low-density a-InGaZnO4 (ρ = 4.75 g/cm³), Zn atom (bonded to 4 O at 1.90 to 2.17 Å), quenched structure 2, no defects
functional: HSE06 on r²SCAN geometries
remark: such values missed their lab check; a learned potential made the glass
quadrupole coupling C_Q of ⁶⁷Zn: 24.6 MHz